formula; space group; functional; modulus of rigidity [GPa]; elastic modulus (E) [GPa]
ScNbFe3Ge; P63mc; DFT (r2SCAN); 86; 216